Computed values

r²SCAN+rVV10//rev-vdW-DF2 gives SiH2N(CH3)2* dissociation into N(CH3)2* and SiH2* on the Ni/Si-terminated NiSi(111) surface (remark: the same calculation in rev-vdW-DF2 missed its lab check) an activation barrier from the adsorbed reactant of 0.67 eV.

HISS + transition-state theory with a kT/h prefactor gives O-vacancy defect near the interface of an amorphous SiO2 film on amorphous InGaZnO4 (model #2) (6.6 Å into the amorphous InGaZnO4 from interface 1, total charge +1, reaction: H in the O vacancy → the vacancy + H on a nearby anion) (remark: one path at one site in one model; the products have a lower arrangement; not checked against measurements) a log10 of the zero-point-corrected reverse rate per second (at 125 °C) of -1.7 and a log10 of the zero-point-corrected reverse rate per second (at 400 °C) of 4.5.

B2GP-PLYP-D3(BJ)//ωB97X-D3(BJ) gives the gas-phase dissociative ionization e⁻ + TaOBr → TaBr⁺ + O + 2 e⁻ (remark: not checked against measurements; a ground state's spin is unsure) a thermochemical threshold energy at 0 K of 15.48 eV.

r²SCAN ΔSCF predicts that an O atom (neighbours Ga at 1.95 Å (which has 4 O), Ga at 1.99 Å (5 O), Zn at 2.01 Å (4 O), In at 2.23 Å (5 O)) in amorphous InGaZnO4 (cooled at 270 K/ps) (defect-free, quenched sample 4) (remark: not checked against measurements; a learned potential made the glass) has a core-level O 1s binding-energy shift (relative to its element's mean in the defect-free film) of 0.18 eV.

B2GP-PLYP-D3(BJ)//ωB97X-D3(BJ) gives gaseous Ru(chd)(CO) (name: carbonyl(1,3-cyclohexadiene)ruthenium) (remark: not checked against measurements) a vertical ionization energy of 7.51 eV, an adiabatic ionization energy of 6.95 eV, a vertical electron affinity of 0.57 eV, an adiabatic electron affinity of 0.81 eV and an anion vertical detachment energy of 0.91 eV.

HSE06 on r²SCAN geometries gives an O atom (bonded to 2 Ga and 2 Zn; 2.72 Å from the defect) at an O vacancy holding two H (charge +2; as one H on metal and a hydroxyl; the missing O was bonded to 1 In, 1 Ga and 2 Zn; nearest metals In at 1.8 Å, Zn at 2.0 Å, Zn at 2.2 Å, Ga at 2.4 Å and Zn at 3.6 Å) in amorphous In-Ga-Zn oxide (In:Ga:Zn = 2:1:1) (remark: such values missed their lab check; a learned potential made the glass) a quadrupole coupling C_Q of ¹⁷O of 4.11 MHz.

HSE06 on r²SCAN geometries gives an O atom (bonded to 2 In and 1 Ga; to 3 In and 1 Ga without the defect; 3.71 Å from the defect) at interstitial H (charge +1; as a hydroxyl; nearest metals Zn at 2.4 Å, In at 2.5 Å, Zn at 2.6 Å, In at 2.7 Å and Ga at 3.0 Å) in amorphous In-Ga-Zn oxide (In:Ga:Zn = 4:2:3) (remark: such values missed their lab check; a learned potential made the glass) a quadrupole coupling C_Q of ¹⁷O of 4.26 MHz.

r²SCAN+rVV10 predicts that a surface Mo atom (bonded to 10 Mo, and to Cl and Al of the adsorbate; 0.1 Å above the adsorbate-free surface's top heavy atom) beside reacted AlMe2Cl (split into C2H6Al (on Mo) and Cl (on Mo)) on adsorbate-free Mo (110) facet (θ = 0.89 nm⁻²) (remark: other products may be lower) has a shortest bond length Mo-Mo of 2.62 Å, a longest bond length Mo-Mo of 3.20 Å, a bond length Mo-Cl (to the adsorbate) of 2.52 Å and a bond length Mo-Al (to the adsorbate) of 2.92 Å.

PBE0-D3(BJ)/SMD//B3LYP-D4 predicts that the aqueous oxidation of the Ge-Si bond of GeHF2-SiH3 (a cluster model of SiGe) by HO2⁻ (3 further explicit waters, etchant at 1 mol/L, multistep oxidation) (remark: this method missed its lab check; ωB97M-V's barriers for Ge and SiGe are far above those from measured etch rates) has a Gibbs energy barrier at 25 °C (largest rise from the reactants or any minimum reached first, even off the path) of 55.1 kJ/mol and a log10 of the Eyring rate per bond in s⁻¹ (25 °C, 1 mol/L of etchant) of 3.1.

PBEsol gives the polar Pca2₁ phase of ZrO2 with 12.5 cat.% Nd and compensating vacancies on 3.12% of O sites (zero pressure, one Zr28Nd4O62 SQS) (remark: not checked against measurements; the polar phase is strongly distorted) a Hill bulk modulus of 191 GPa and a Hill shear modulus of 80 GPa.

r²SCAN + Boltzmann transport gives Al2Y (space group No. 227) (remark: this method missed its lab check) a phonon-limited resistivity at 295 K of 28.1 μΩ cm, a phonon-limited resistivity at 373 K of 36.1 μΩ cm and a phonon-limited resistivity at 673 K of 61.6 μΩ cm.

rev-vdW-DF2 on r²SCAN+rVV10 geometries gives the reaction Si-O + HBr → Si-Br + H-O of one molecule with one Si-O bond in amorphous-phase Si2N2O (scission of a representative 1.64 Å bond, with 1 O and 3 N around the attacked silicon and 2 Si subtending 126° at the leaving oxygen) (remark: the same calculation in r2SCAN+rVV10 missed its lab check on reaction energies; a learned potential made the glass; other bonds change too) a reaction energy (from the free gas and the empty glass, negative if favourable) of 1.34 eV.

r²SCAN ΔSCF on r²SCAN+rVV10 geometries predicts that an F atom (bonded to N; one of 2 alike) of intact adsorbed NF2 on adsorbate-free Cu (111) facet (θ = 1.14 nm⁻²) (remark: not checked against measurements) has a core-level F 1s binding-energy shift (relative to F bonded to H in gaseous HF, after adding the adsorbate-free surface's work function) of -5.02 eV, an initial-state part of the F 1s shift (relative to F bonded to H in gaseous HF, after adding the adsorbate-free surface's work function) of 1.00 eV and a final-state (screening) part of the F 1s shift (relative to F bonded to H in gaseous HF, after adding the adsorbate-free surface's work function) of -6.02 eV.

r²SCAN + a Boltzmann size-effect model gives NaCl-type tin monoarsenide ((110) single crystal, in-plane transport perpendicular to [1-10], fully diffuse surface scattering (p = 0)) (remark: not checked against measurements; its bulk resistivity comes from a calculation that missed its lab check; the phonons aren't converged) a square-wire resistivity at 295 K (5 nm wide) of 19.7 μΩ cm, a square-wire resistivity at 295 K (10 nm wide) of 14.6 μΩ cm and a square-wire resistivity at 295 K (20 nm wide) of 12.0 μΩ cm.

LC-ωPBE-D3(BJ)/SMD//B3LYP-D4 gives the aqueous cleavage of the Si-Si bond of SiH(SiH3)2-SiH3 (a cluster model of silicon) by water (helped by F⁻) (3 further explicit waters, etchant at 1 mol/L, associative path) (remark: this method missed its lab check) a Gibbs energy of the product complex relative to the separated reactants (25 °C) of -15.8 kJ/mol.

r²SCAN-D4//PBE0-D3(BJ) gives gaseous RhF5 an energy of the broken-symmetry singlet relative to the triplet of 22.7 kJ/mol and an energy of the quintet relative to the triplet of 16.5 kJ/mol.

r²SCAN+rVV10//rev-vdW-DF2 predicts that the reaction 6 Al3Ti(s) + Al(C2H5)3(g) → 6 TiC(s) + 19 Al(s) + 15/2 H2(g) (remark: this method missed its lab check, putting depositions too far uphill) has an electronic reaction energy of 0.39 eV, a reaction free energy with each gas at 1 bar (200 °C) of -4.83 eV, a reaction free energy with each gas at 1 bar (300 °C) of -5.59 eV and a reaction free energy with each gas at 1 bar (400 °C) of -6.35 eV.

r²SCAN + T-matrix and Boltzmann transport predicts that a substitutional Hf impurity in germanium-I (1×10²⁰ cm⁻³ neutral defects, hafnium relaxed off-site into a vacancy–interstitial-like configuration, at 300 K in the relaxation time approximation) (remark: this method missed its lab check; rough, as its electronic state depends on the k-points) has a phonon frequency (below which 50% of the heat is carried) of 0.75 THz and a phonon mean free path (below which 50% of the heat is carried) of 520 nm.

HSE06-D3(BJ)//r²SCAN+rVV10 gives the reaction MoO2Cl2 → MoO2Cl* + Cl* on wurtzite ZnO(0001) surface hydroxylated with 5.6 OH/nm² at bridging sites (simulation cell cross-section 1.08 nm²) (remark: not checked against measurements; other bonds change too; the polar slab has an unscreened field) a reaction energy (from the separated reactants to the adsorbed products) of -3.86 eV.

r2SCAN gives a Zn atom (bonded to 4 O at 1.91 to 2.03 Å) in non-crystalline In–Ga–Zn oxide with [In]:[Ga]:[Zn] = 1:3:6 (sample 4, generated by quenching, no defect introduced) (remark: such values missed their lab check; a learned potential made the glass) a quadrupole coupling C_Q of ⁶⁷Zn of 23.6 MHz and a field-gradient asymmetry η of 0.65.

PBE0-D3(BJ)/SMD//B3LYP-D4 gives the aqueous cleavage of the Al-O bond of [Al(H2O)5-OH2]³⁺ by water (model with 3 extra explicit waters, water-for-water substitution in pure water) (remark: this method missed its lab check; continuum solvation is poor at so high a charge) a Gibbs energy of the reactant complex relative to the separated reactants (25 °C) of -42.8 kJ/mol, a Gibbs energy of the transition state relative to the separated reactants (Al-O breaks, 25 °C) of 11.0 kJ/mol and a Gibbs energy of the product complex relative to the separated reactants (25 °C) of -38.5 kJ/mol.

B2GP-PLYP-D3(BJ)//ωB97X-D3(BJ) predicts that gaseous VO(NH2) (name: amidooxovanadium) (remark: not checked against measurements; spin-contaminated) has an adiabatic ionization energy of 7.24 eV.

transition-state theory on r²SCAN on r²SCAN+rVV10 geometries predicts that one Xe atom in amorphous SiOCN with 11% H (modelled as Si40O40N18C10H14) (remark: not checked against measurements; the glass is a bond-switching model; may hold only below about 10^4 Pa; uncertain by an order of magnitude or more; a real film may be far more permeable) has a log10 of the permeability in mol/(m s Pa) (dilute gas, 25 °C, median over 5 cells) of -62.0.

PBEsol ΔSCF on HSE06 geometries predicts that an O atom (bonded to 4 Al at 1.76 to 2.28 Å; 6.3 Å into the amorphous Al2O3 from the interface) in a stack of Al2O3 on cation-terminated In0.5Ga0.5As(001) (remark: atoms' shifts narrowly missed their lab check; one small model of the interface; the alloy is an ordered stand-in) has a core-level O 1s binding-energy shift (relative to the mean line inside the amorphous Al2O3) of -0.35 eV, an initial-state part of the O 1s shift (relative to the mean line inside the amorphous Al2O3) of -0.19 eV and a final-state (screening) part of the O 1s shift (relative to the mean line inside the amorphous Al2O3) of -0.16 eV.